Within PBE, C15 TaV<sub>2</sub> (+3.6% biaxial strain parallel to (001), zero out-of-plane strain) is found to have a mean nearest-neighbour distance of 2.704 Å, a shortest center-to-vertex distance in the Ta coordination polyhedron of 2.977 Å and a largest Ta–ligand distance in the first coordination shell of 3.163 Å.
InGa5P5As (P3m1) (+2% uniaxial strain along [0001], other dimensions held) was studied in PBE, where its mean nearest-neighbour distance equals 2.429 Å, its shortest center-to-vertex distance in the Ga coordination polyhedron equals 2.400 Å and its largest Ga–ligand distance in the first coordination shell equals 2.516 Å.